Calculated properties

Task: estimate the a mean-field microkinetic model on RPBE//rev-vdW-DF2 (worse than guessing on published processes) result for thermal ALD of molybdenum on Mo(110) with MoI4 as the precursor, followed by O2 and then H2 (doses: 10 Pa for 2 s then 100 Pa for 10 s then 100 Pa for 10 s, with 5 s purges) (remark: this model missed its lab check; saturation is unsure, as dense layers rebuild the surface; no growth of Mo, with solid Mo4O11 favoured; that may be false, as this functional puts deposition too far uphill).
Answer: net Mo growth per cycle (100 °C) 0.00 atoms/nm², net Mo growth per cycle (200 °C) 0.00 atoms/nm² and net Mo growth per cycle (300 °C) 0.00 atoms/nm²